FeGa₂Te₄ (P4̄2m), -2.4% uniaxial deformation along [001] by HISS (remark: not the ground state) => calculated band-gap energy 1.2 eV
K₂TeI₆ (Fm3̄m) by PBEsol => formation energy per atom -0.9 eV per atom
BaPbLu₄O₈ (Amm2), (001)-plane biaxial strain: +1.5% by r²SCAN => direction-averaged optical dielectric constant 4.521, orientationally averaged refractive index in the long-wavelength limit 2.126
Ti₅Te (Cmmm), at 16 GPa by PBEsol => a-axis lattice constant 4.234 Å, b lattice parameter 12.31 Å, c lattice constant 3.515 Å, theoretical density 6.648 g/cm^3, mean NN distance 2.664 Å, shortest Ti nearest-neighbour distance 2.638 Å
AuIrS₂ (R3̄m), +1% uniaxial deformation along [0001] by r2SCAN-L => total energy per atom referenced to zero strain 1.308 meV per atom, axial stress under uniaxial loading (tensile positive) 2.253 GPa
IrCu₃ (P6̄m2) by r2SCAN+SOC => N(E) within ~0.2 eV of EF 0.552 states/eV per atom
V₂Mn (I4/mmm) by PBEsol+DMFT => largest persistent d-electron local moment in the paramagnet 0.121 Bohr magnetons, largest equal-time local magnetic moment of any d shell 1.876 Bohr magnetons, quasiparticle mass enhancement factor m*/mb 1.232
Ti₃Ru (Pm3̄n) by rMS-RPBEl => average volume per atom 16 Å³ per atom
Sr₈RuPt₃ (Pm3̄m) by PBEsol => average volume per atom 32 Å³ per atom
RbK₂ReO₄ (I4̄) by HSE06 => min. optical phonon freq. at Γ (imag. as negative) 70.51 cm-1
TiSi3C4 (R3m) by r²SCAN => average electron effective mass 0.85 m₀
PtAu2 (I4/mmm) by SCAN => formation energy per atom 0.1 eV per atom
Rb₂P₃N₃ (Fmmm) by HSE06 (remark: doubtful: it includes the strain energy of another functional's geometry) => formation energy referenced to the I4/mcm phases of RbN₃ and RbP₃ 174.3 meV per atom
Cd₂Hg₂SSe₃ (P3m1) by PBEsol => min. optical phonon freq. at Γ (imag. as negative) 20.18 cm-1
In₂Ge₂O₇ (Fd3̄m) by PBE0 => calculated lowest direct bandgap 3.895 eV [experimental value: In2Ge2O7 (C2/m): band gap 4.43 eV]
ScInSe2 (P63/mmc), -2% biaxial strain in the (0001) plane by PET-OMat-S (machine-learned potential) (remark: without LO-TO splitting) => highest Γ-point phonon frequency 290 cm-1
SrCu₃Zn₂ (P6/mmm), lattice fixed to that of SrRh₃Zn₂ by PBEsol => ρλ along the c-axis 7.168 10⁻¹⁶ Ω m²
Sc₂CuAgSe₄ (Cm), at 3 GPa by MS-B86bl => average volume per atom 21 Å³ per atom
Ca₂BN₂H (R3̄m) by r²SCAN (remark: doubtful) => hole effective mass mh* harmonically averaged over directions 5.940 m₀
Sn₃S₄Se₂ (Cm) by r2SCAN+D3(BJ) => formation energy per atom -0.5 eV per atom
In₂Al₄P₃As₃ (P3m1), (0001)-plane biaxial strain: -1% by PET-OMAD-S (machine-learned potential) => average volume per atom 23 Å³ per atom
MoAl (Cm) by LDA => N(E) within ~0.2 eV of EF 0.702 states/eV per atom
MoWS₄ (P6̄m2) by PBEsol+DMFT => largest persistent d-electron local moment in the paramagnet 0.000 Bohr magnetons, largest equal-time local magnetic moment of any d shell 1.725 Bohr magnetons
Sr₂AuSb (Fm3̄m) by LDA => formation energy per atom -0.9 eV per atom